Computed values

Crystal & Symmetry & System & Theory & Remark & Result \\
\hline
Nb$_{10}$Ge$_{7}$ & P-31m & neutral missing Ge atom (6-fold site), Ge-rich environment, 34 atoms per supercell & r²SCAN & - & formation energy 1.46 eV \\
K$_{2}$Ni$_{3}$Se$_{4}$ & Fddd & (010) slab, 5.2 Å thick & r²SCAN & - & ionization energy 3.47 eV \\
Zr$_{2}$PdAl$_{2}$ & P4/mbm & (100) slab, 9.7 Å thick & r²SCAN & - & work function 3.46 eV \\
Zr$_{2}$TiMo$_{3}$N$_{6}$ & P312 & neutral Zr-on-Mo antisite defect (site 1 of 3), 36-atom simulation cell, with respect to the elemental phases & HSE & doubtful: it includes the strain energy of another functional's geometry & formation energy -2.49 eV \\
Ta6CrRu & I4/mmm & Fe substituting for Ru, 1 in 4 & r²SCAN & - & lattice constant a 4.479 Å; lattice constant c 13.16 Å; mean distance from the doped site to its 8 nearest neighbours 2.696 Å; change in volume per atom -0.561 % \\
Cs$_{2}$GeCl$_{5}$Br & I4mm & - & HSE & - & theoretical gap between filled and empty levels 3.082 eV \\
MgZn$_{2}$ & C2/c & (001) slab, 9.7 Å thick & DFT-LDA & - & work function 4.00 eV \\
NaLiTe & P4/nmm & (100) slab, 13.4 Å thick & r²SCAN+rVV10 & - & ionization energy 4.74 eV \\
MnP-type RhGe & - & - & GGA-PBEsol & - & density of states within about 0.2 eV of the Fermi level 0.438 states/eV per atom \\
In$_{5}$Al$_{2}$Sb$_{7}$ & Cm & Ga-on-Al substitution (site 1 of 2), 1 of 6 replaced & r²SCANh & - & theoretical widest gap near the Fermi level 0.773 eV; theoretical gap between filled and empty levels 0.773 eV \\
HoNiBi & F-43m & (110) slab, 4.5 Å thick & GGA-PBEsol & - & surface energy 1.04 J/m2 \\
Cu$_{2}$SiSe$_{2}$S & Cmc2$_{1}$ & - & GGA-PBEsol & - & volume 19.2 Å³/atom \\
thortveitite-type In$_{2}$Si$_{2}$O$_{7}$ & - & W-on-In substitution, 1 of 6 replaced & r²SCAN+D3(BJ)-ATM & - & substitution energy 2.21 eV \\
Ca$_{2}$GaAl & Cmcm & In-on-Ga substitution, 1 of 8 replaced & r²SCAN & - & substitution energy 0.14 eV \\
CsRbAuP & Amm2 & - & HSE & - & theoretical widest gap near the Fermi level 1.287 eV; theoretical gap between filled and empty levels 1.287 eV \\
TiPtPdAu & I-4m2 & - & PET-OMat-S (machine-learned potential) & - & bulk modulus 193 GPa \\
Zr2Zn3 & Fdd2 & (110) surface, 7.7 Å film & r²SCAN & - & mean distance to the nearest neighbour 2.578 Å; distance between the film's outermost nuclei 6.529 Å; shortest distance between two atoms 2.442 Å \\
NiAu$_{2}$CuSn$_{2}$ & Immm & (100) slab, 7.9 Å thick & SCAN+rVV10 & doubtful & density of states within about 0.2 eV of the Fermi level 0.387 states/eV per atom \\
triclinic IrTe$_{2}$ & P-1 & - & HSE & - & density of states within about 0.4 eV of the Fermi level 0.311 states/eV per atom \\
CaY$_{3}$ & P6$_{3}$/mmc & (10-11) slab, 8.5 Å thick & DFT-LDA & - & work function 2.22 eV \\
Sc$_{3}$InGa$_{2}$N$_{6}$ & Amm2 & - & HSE & - & theoretical widest gap near the Fermi level 1.905 eV; theoretical gap between filled and empty levels 1.905 eV \\
NbVW & Imma & neutral missing W atom, 36-atom simulation cell, with respect to the elemental phases & rev-vdW-DF2 & doubtful: it includes the strain energy of another functional's geometry & formation energy 3.55 eV \\
La$_{3}$Pt$_{2}$Ge$_{4}$ & C2/m & (010) slab, 4.3 Å thick & GGA-PBEsol & - & surface energy 1.25 J/m2 \\
chalcopyrite AgAlS$_{2}$ & I-42d & Ru-on-Ag substitution, 1 of 10 replaced & HSE & - & substitution energy 1.70 eV \\
Cu$_{11}$Al & P-62m & - & DFT-LDA & doubtful & density of states within about 0.4 eV of the Fermi level 0.271 states/eV per atom \\
In4S2Se3Te & Pm & - & r²SCAN+D3(BJ) & - & formation energy -0.64 eV/atom \\
MnPt$_{2}$Cu$_{6}$ & C2/m & - & r²SCAN & not the ground state & volume 12.7 Å³/atom \\
InAl$_{6}$P$_{4}$As$_{3}$ & R3m & neutral missing P atom (site 1 of 4), supercell size: 42 atoms & r²SCAN & - & net spin moment of the cell 1 μB; largest spin moment on one atom 0.101 μB \\
BiSbSe$_{2}$Cl$_{2}$ & Pm & - & rVV10 & - & bulk modulus 25 GPa \\
NaTaN$_{2}$ & I-42d & - & r²SCAN & - & mean electron effective mass 0.68 m_e \\
Na$_{2}$BiSbTe$_{4}$ & P2/m & neutral missing Te atom (next to 2 Bi, 3 Na and 1 Sb), 32-atom simulation cell, with respect to the elemental phases & r²SCAN+D3(BJ)-ATM+SOC & doubtful: it includes the strain energy of another functional's geometry & formation energy 1.95 eV \\
α-MoO$_{3}$ & Pnma & Ge-on-O substitution (site 1 of 3), 4.17% Ge-doped & optPBE-vdW & doubtful & net spin moment of the cell 0.154 μB; largest spin moment on one atom 0.046 μB \\